First-principles data

crystal, space group, functional, result
orthorhombic Sn₂Hf₅, "Cmcm, #63", r²SCAN, avg. Bader charge (Hf) 0.73 e; avg. Bader charge (Sn) -1.82 e
tetragonal LaBa₂TeO₆, "I4/m, #87", r²SCAN, density of states at the Fermi level 0.26 per eV per atom
C14H24CuN2O10S4, P-1, r2SCAN+rVV10, C24 7.7 GPa; C25 5.7 GPa; C26 4.5 GPa; C34 -1.0 GPa; C35 -1.9 GPa; C36 -1.2 GPa
orthorhombic SrB₂Se₆, "Cmc2₁, #36", r2SCAN+rVV10 shifted to the HSE06 gap, refractive index at 589 nm for light polarized along a 2.73; refractive index n_b at 589 nm 2.44; real part of the refractive index for E ∥ c at 589 nm 2.51